cleavage of the AlH–dmap bond of adsorbed AlH(dmap) on the Al-terminated (100) surface of NiAl, dmap: 1-dimethylamino-2-propoxide; optB88-vdW//rev-vdW-DF2 (remark: the same calculation in rev-vdW-DF2 missed its lab check); activation energy from the adsorbed reactant 1.18 eV
reaction Ir(EtCp)(chd)* → Ir(chd)* + (EtCp)* on Ir(211) precovered with 5.5 H per nm², 1.82 nm² cell, chd: 1,3-cyclohexadiene; optB88-vdW//rev-vdW-DF2 (remark: the same calculation in rev-vdW-DF2 missed its lab check on clean surfaces' barriers; an adsorbate's ring lies on the surface, and has nearly left its metal); activation energy from the adsorbed reactant 0.16 eV
elementary step SiCl4* → SiCl3* + Cl* on RuSi(110) (CsCl structure, Ru/Si termination) precovered with 12.3 O nm⁻², 0.97 nm² surface supercell; optB88-vdW//rev-vdW-DF2 (remark: the same calculation in rev-vdW-DF2 missed its lab check on clean surfaces' barriers; the surface itself rearranges; the layer rearranges into a lower form than its reference; an adsorbed state may be short-lived; the layer has a lower arrangement that the search missed; counts from the reactant's rearranged layer; the search may have missed a lower arrangement of the layer; may include a further rebuilding of the surface; only an estimate, as no saddle converged; DFT didn't follow the whole path); activation energy from the adsorbed reactant 2.12 eV
reaction Co(iPr-amd)2* → Co(CH3CH(CH3)NC(CH2)NCH(CH3)CH3)(iPr-amd)* + H* on Si-terminated CoSi2(111) precovered with 4.0 I per nm², 1.49 nm² cell, iPr-amd: N,N'-diisopropylacetamidinate; rev-vdW-DF2 (remark: this method missed its lab check on clean surfaces' barriers); activation energy from the adsorbed reactant 1.67 eV